First-principles data

Compound, Symmetry, Theory, Energy of formation [eV per atom]
Sc17RuMo3O36, No. 1, DFT-r2SCAN, -3.35